Calculations on F* on Cu(110) (1.8 F atoms/nm², most stable site) with RPBE on rescaled rev-vdW-DF2 geometries (remark: the same calculation in rev-vdW-DF2 missed its lab check on pure metals; has an imaginary mode, so a lower structure may lie near) yield a F adsorption energy, reference gaseous HF minus one-half H$_{2}$, negative = exothermic of -0.34 eV.

With collision-limit rate theory on PBE0-D3(BJ)//ωB97X-D3(BJ), we obtain for the gas-phase abstraction reaction of Br atoms with SiH$_{3}$N(CH$_{3}$)$_{2}$ to give SiH$_{2}$N(CH$_{3}$)$_{2}$ and HBr (remark: no saddle was found, and the real rate may be far lower) an upper-bound log₁₀[k$_{∞}$(100 °C)/(cm³ molec⁻¹ s⁻¹)] of -9.5, an upper-bound log₁₀[k$_{∞}$(200 °C)/(cm³ molec⁻¹ s⁻¹)] of -9.4, an upper-bound log₁₀[k$_{∞}$(300 °C)/(cm³ molec⁻¹ s⁻¹)] of -9.4 and an upper-bound log₁₀[k$_{∞}$(400 °C)/(cm³ molec⁻¹ s⁻¹)] of -9.3.

With r2SCAN, we obtain for In at the bcc Mo Σ3(110) twist grain boundary (one solute atom per 0.84 nm²) (remark: this method missed its lab check) a segregation energy at the preferred site with respect to the substitutional position in bulk Mo (negative = exothermic) of -0.13 eV.

With r2SCAN, we obtain for cleavage fracture on a (100) plane decorated with Al_Ti substitutional defects in NTi (Fm-3m) (2.79 Al per nm² or 1 per 4 primitive cells of the plane, neutral cell, cut between atomic planes 2.12 Å apart, with Ti and N outermost on both sides, with Al on the relaxed surface after cleaving) an Al Bader charge of 2.43 e, a shortest aluminum-nitrogen distance of 1.956 Å and a vertical position of Al with respect to the outermost host atom (positive outward) of -0.15 Å.

Calculations on vanadium substituting for Si in β-N$_{4}$Si$_{3}$ (charge -1, spin 1, about Cs symmetry, nucleus: Si with 4 N at 1.69 to 1.75 Å, 3.16 Å from the atom with the most spin, mean of 2 alike) with DD-PBE0 on HSE06 geometries (remark: the isotropic part lacks core polarization) yield a ²⁹Si a$_{iso}$ of -11.5 MHz and an axial component b of the ²⁹Si hyperfine tensor (A∥ = a + 2b) of -0.88 MHz.

Calculations on a surface Ti atom (bonded to 5 O, and to O of the adsorbate; 1.3 Å below the adsorbate-free surface's top heavy atom; one of 2 alike) beside reacted acetic acid (split into C2H3O2 (on Ti) and H (on O)) on bare (110) surface of rutile TiO$_{2}$ (coverage 0.87 per nm²) with r2SCAN ΔSCF on r2SCAN+rVV10 geometries (remark: other products may be lower; less sure, as electrons probably drifted into a level that the hole pulls down; less sure for a transition metal in a compound) yield a Ti 2p3/2 binding energy shift relative to the substrate peak of 0.20 eV and a relaxation contribution to the Ti 2p3/2 chemical shift with respect to the substrate peak of 0.01 eV.

Calculations on a freestanding (100)-oriented Hf$_{0.5}$Zr$_{0.5}$O$_{2}$ thin film 6 cation layers thick, cut from the ferroelectric orthorhombic Pca2_1 phase (polar axis c, Hf and Zr in alternate planes, 1×2 cell, bare, doped with 1 Y for Hf and 1 interstitial H per 51 Å² cell, dopants in the middle layers) with r2SCAN+rVV10 (remark: not checked against measurements; the doped film is only metastable) yield an E$_{sol}$ relative to bixbyite Y$_{2}$O$_{3}$ and H$_{2}$O (taken up) and monoclinic HfO$_{2}$ (given off) of 0.191 eV per Y.

Calculations on an excess K atom in non-crystalline Ta$_{3}$N$_{5}$ (charge +1, Fermi level at mid-gap, mean over cells' lowest sites) with DD-PBE0 on r2SCAN geometries (remark: not checked against measurements; a learned potential made the glass; the glass settled further in some cells) yield an insertion energy relative to an isolated K atom of -2.76 eV.